C (Fd-3m), As on C's site, charge +1, no free-carrier scattering, 1e20 defects/cm³
functional: PBEsol (partly with r2SCAN force constants) + T-matrix and Boltzmann transport
remark: the same calculation in r2SCAN missed its lab check on dopants that give free carriers; from a small supercell, whose images affect the defect strongly
lattice thermal conductivity (T = 300 K, boundary mean free path Λ_b = 20 nm): 64.9 W/m·K
lattice thermal conductivity (T = 300 K, boundary mean free path Λ_b = 100 nm): 176 W/m·K
lattice thermal conductivity (T = 300 K, boundary mean free path Λ_b = 1000 nm): 332 W/m·K

zinc-blende CSi, Sn substituting for Si (Sn(Si)), charge-neutral
functional: PBEsol (partly with r2SCAN force constants) + T-matrix and Boltzmann transport
remark: the same calculation in r2SCAN missed its lab check; may not be converged in the phonon mesh; rough, as it's largely extrapolated to long waves; from a small supercell, whose images affect the defect strongly
phonon thermal conductivity at 300 K and a defect density of 1 × 10²¹ cm⁻³: 65.5 W/m·K

zinc-blende GeSi (F-43m), Fe on Ge's site, ordered model, neutral, 1e20 defects/cm³
functional: r2SCAN + T-matrix and Boltzmann transport
remark: this method missed its lab check; the real, disordered material conducts heat much less well
lattice thermal conductivity (T = 300 K, boundary mean free path Λ_b = 20 nm): 9.20 W/m·K
lattice thermal conductivity (T = 300 K, boundary mean free path Λ_b = 100 nm): 22.6 W/m·K
lattice thermal conductivity (T = 300 K, boundary mean free path Λ_b = 1000 nm): 48.5 W/m·K

zinc-blende BN, Cu on B's site, charge -2, no free-carrier scattering, 1e20 defects/cm³
functional: r2SCAN + T-matrix and Boltzmann transport
remark: this method missed its lab check on dopants that give free carriers; the defect's scattering is probably a little low
LTC at 300 K with the defect modelled solely by changes in interatomic force constants: 452 W/m·K

α-Al₂O₃, Zn interstitial (Znᵢ), charge state +2, free-carrier scattering neglected, defect concentration 1 × 10²⁰ cm⁻³, directionally averaged
functional: HSE06 (partly with r2SCAN force constants) + T-matrix and Boltzmann transport
remark: the same calculation in r2SCAN missed its lab check on dopants that give free carriers; the defect's scattering is probably a little low
κ_lat at 300 K with defect-induced IFC changes alone (defect mass set to zero): 29.6 W/m·K

GaInO₄Zn (No. 160), Hf substituting for Ga (Hf(Ga)), ordered approximant, 1e20 defects/cc, each with charge +1, excl. free-carrier scattering, directional avg.
functional: PBEsol (partly with r2SCAN force constants) + T-matrix and Boltzmann transport
remark: the same calculation in r2SCAN missed its lab check on dopants that give free carriers; the defect's scattering is probably a little low; the real, disordered material conducts heat much less well
LTC at 300 K with the defect modelled solely by changes in interatomic force constants: 22.4 W/m·K

wurtzite GaN (No. 186), Y substituting for Ga (Y(Ga)), defect conc. 1E20/cm³, charge 0
functional: PBEsol (partly with r2SCAN force constants) + T-matrix and Boltzmann transport
remark: the same calculation in r2SCAN missed its lab check; from a small supercell, whose images affect the defect strongly
phonon thermal conductivity normal to the c-axis at 300 K: 122 W/m·K
phonon thermal conductivity parallel to the c-axis at T = 300 K: 114 W/m·K

wurtzite AlN (P63mc), interstitial O, charge +1, 1 unpaired electron, no free-carrier scattering, 1e20 defects/cm³, averaged over directions
functional: r2SCAN + T-matrix and Boltzmann transport
remark: this method missed its lab check on dopants that give free carriers; the defect's scattering is probably a little low; leaves out scattering by the defect's spin or reorientation
lattice thermal conductivity (T = 300 K, boundary mean free path Λ_b = 20 nm): 28.9 W/m·K
lattice thermal conductivity (T = 300 K, boundary mean free path Λ_b = 100 nm): 61.0 W/m·K
lattice thermal conductivity (T = 300 K, boundary mean free path Λ_b = 1000 nm): 110 W/m·K

rock-salt MgO, C substituting for O (C(O)), q = +4, C relaxed off-site to a vacancy–interstitial-like geometry, no electron–phonon scattering, defect density 1e20 cm⁻³
functional: HSE06 (partly with r2SCAN force constants) + T-matrix and Boltzmann transport
remark: the same calculation in r2SCAN missed its lab check on dopants that give free carriers
κ_lat at 300 K with the defects modeled as pure mass disorder: 54.6 W/m·K

diamond cubic Si (No. 227), substitutional N dopant (N(Si)), q = +1, defect density 1×10²⁰ cm⁻³, without phonon-carrier scattering
functional: PBEsol (partly with r2SCAN force constants) + T-matrix and Boltzmann transport
remark: the same calculation in r2SCAN missed its lab check on dopants that give free carriers
lattice thermal conductivity (T = 300 K, boundary mean free path Λ_b = 20 nm): 12.2 W/m·K
lattice thermal conductivity (T = 300 K, boundary mean free path Λ_b = 100 nm): 25.2 W/m·K
lattice thermal conductivity (T = 300 K, boundary mean free path Λ_b = 1000 nm): 49.2 W/m·K